According to PET-OMAD-S (machine-learned potential), orthorhombic perovskite caesium lead bromide has an E_f of -1.41 eV atom⁻¹.